First-principles data

Compound  System  Functional  Remark  Result
amorphous HfO2 surface bearing 6.7 OH groups per nm²  reaction O-H* + Hf(NMe2)4 → O-Hf(NMe2)3* + HNMe2 (Hf(NMe2)4 = tetrakis(dimethylamido)hafnium) at a full inhibitor layer of ethanol (bound by EtOH + OH* → C2H5O* + H2O; 5.9 per nm²), less one molecule per cell,, 1.19 nm² of surface per supercell  r²SCAN+rVV10  an unconfirmed saddle; one patch of a glass that a learned potential made  H–N distance between the reacting atoms in the transition state 1.02 Å; Hf–O distance between the reacting atoms in the transition state 2.83 Å; O–H distance between the reacting atoms in the transition state 2.76 Å; Hf–N distance between the reacting atoms in the transition state 2.29 Å
amorphous Si3N4 film surface with NH2 and NH site densities of 4.3 and 4.3 nm⁻², respectively  reaction N-H* + Hf(NMe2)4 → N-Hf(NMe2)3* + HNMe2 (Hf(NMe2)4 = tetrakis(dimethylamido)hafnium) at a full inhibitor layer of 1,2,4-triazole (bound by triazole + NH2* → C2H2N3* + NH3; 3.4 per nm²), less one molecule per cell,, 1.16 nm² of surface per supercell  r²SCAN+rVV10  one patch of a glass that a learned potential made; the slab has a lower form  rTS(H–N), shortest of 4 reacting contacts 1.02 Å; largest of 4 reacting H–N interatomic distances at the saddle point 3.34 Å; d_short(Hf-N) of the reacting pairs at the TS 2.21 Å; larger reactive Hf-N separation at the transition state 2.77 Å
bare (0001) face of ruthenium  reaction [C5H6O2]H* + HfCp(NMe2)3 → [C5H6O2]Hf(C5H5)(NMe2)2* + HNMe2 (HfCp(NMe2)3 = (cyclopentadienyl)tris(dimethylamido)hafnium) at a full inhibitor layer of acetylacetone (enol) (bound by Hacac → C5H7O2* + ½ H2; 2.5 per nm²), less one molecule per cell,, 1.57 nm² of surface per supercell  r²SCAN+rVV10  -  H–N distance between the reacting atoms in the transition state 2.01 Å; Hf–O distance between the reacting atoms in the transition state 3.61 Å; O–H distance between the reacting atoms in the transition state 0.99 Å; Hf–N distance between the reacting atoms in the transition state 2.09 Å